Computed values

Calculations on Sr$_2$YInSe$_5$ (Cmc2$_1$) with DFT-PBEsol yield an effective mass of electrons of 0.20 m0.
Calculations on Ge4SSe3 (Pm) (-1% uniaxial strain along [001]) with DFT (LDA) yield an effective mass of electrons of 0.22 m0.
Calculations on tetragonal lanthanum orthovanadate (I4$_1$/amd) ((100) in-plane biaxial strain of +3%, no out-of-plane cell relaxation) with DFT (LDA) yield an effective mass of electrons of 1.08 m0.
With DFT (r2SCAN), we obtain for WMo3Se5Te3 (P3m1) (remark: doubtful: the gap is so narrow that the bands may be inverted) an effective mass of electrons of 0.72 m0.
Calculations on Zr$_2$S$_3$Se (P3m1) with PBE+D3(BJ) yield an effective mass of electrons of 0.65 m0.
With DFT (r2SCAN), we obtain for Zn$_8$S$_5$Se$_3$ (P3m1) (ε_[1$\bar{1}$00] = -1%, uniaxial) an effective mass of electrons of 0.17 m0.
With GLLB-SC, we obtain for defect chalcopyrite zinc selenogallate (ε$_{biax}$ = +2% in the (001) plane) an effective mass of electrons of 0.16 m0.
With DFT (LDA), we obtain for Ga$_2$Al$_3$Sb$_5$ (Imm2) ((100) in-plane biaxial strain of -2.25%, no out-of-plane cell relaxation) an effective mass of electrons of 0.15 m0.
Calculations on SnGeO2 (P4mm) with DFT (LDA) yield an effective mass of electrons of 0.24 m0.
Calculations on KPd$_2$O$_3$ (R$\bar{3}$m) with revTPSS (remark: doubtful) yield an effective mass of electrons of 2.73 m0.
With GFN1-xTB (tight binding), we obtain for a sheet of WSe2 (+0.5% biaxial strain in its plane) an effective mass of electrons of 0.46 m0.
With DFT-PBEsol, we obtain for lead niobate (R3) (ε$_{biax}$ = +1.5% in the (0001) plane) (remark: doubtful) an effective mass of electrons of 3.82 m0.
With DFT (r2SCAN), we obtain for K$_3$NaW$_2$O$_6$ (P$\bar{3}$) (remark: doubtful) an effective mass of electrons of 4.63 m0.
With DFT (r2SCAN), we obtain for Al$_5$P$_4$As (I$\bar{4}$) (ε$_{biax}$ = -3% in the (001) plane) an effective mass of electrons of 0.32 m0.
Calculations on HgZn4S5 (R3m) with DFT-PBEsol yield an effective mass of electrons of 0.13 m0.
Calculations on lanthanum lutetium oxide (P3m1) with DFT-PBE (remark: doubtful) yield an effective mass of electrons of 1.23 m0.
Calculations on Cs$_2$ScTlCl$_6$ (Fm$\bar{3}$m) (ε$_{biax}$ = +1.6% in the (001) plane) with DFT-PBEsol yield an effective mass of electrons of 1.60 m0.
Calculations on B1 silver monobromide with GFN1-xTB (tight binding) yield an effective mass of electrons of 0.60 m0. In the lab, it shows an electron mass of 0.29 m_e (weighted average over directions).
Calculations on HfZrTi2O8 (Pm) with DFT-PBE yield an effective mass of electrons of 1.63 m0.
Calculations on titanium orthosilicate (Cmmm) with DFT-PBEsol yield an effective mass of electrons of 0.82 m0.
Calculations on Cd$_3$ZnTe$_2$Se$_2$ (Pm) (ε$_{biax}$ = -1.5% in the (001) plane) with DFT-PBEsol yield an effective mass of electrons of 0.06 m0.
With SCAN, we obtain for Sc$_4$YN$_5$ (R$\bar{3}$m) an effective mass of electrons of 0.23 m0.
Calculations on KScSn$_2$O$_6$ (Pmm2) with GLLB-SC yield an effective mass of electrons of 0.37 m0.
Calculations on CsRbF2 (P4/mmm) with PBE+D3(BJ) yield an effective mass of electrons of 0.43 m0.
With DFT-PBE, we obtain for RbNaSe (F$\bar{4}$3m) an effective mass of electrons of 0.28 m0.
Calculations on Ba$_2$PbSn$_3$O$_9$ (P4/mmm) (pressurized to 7.5 GPa) with DFT-PBE yield an effective mass of electrons of 0.22 m0.
Calculations on AlNbO4 (P21/c) with DFT-PBE (remark: doubtful) yield an effective mass of electrons of 1.15 m0.
With DFT-PBE, we obtain for wurtzite gallium mononitride (P6$_3$mc) an effective mass of electrons of 0.16 m0. In the lab, GaN (P63mc) shows an electron mass of 0.2 m_e (wurtzite, at band edge).
Calculations on a two-dimensional crystal of indium(II) telluride with DFT-PBE yield an effective mass of electrons of 0.14 m0.
Calculations on BST 50/50 (Amm2) (ε_[001] = -1.5%, uniaxial) with DFT-PBE yield an effective mass of electrons of 0.63 m0.
With DFT-PBEsol, we obtain for a two-dimensional crystal of palladium diselenide an effective mass of electrons of 0.65 m0.
With DFT-PBEsol, we obtain for Pb2ZrSnO6 (P4mm) (-1% biaxial strain in the (110) plane) an effective mass of electrons of 0.34 m0.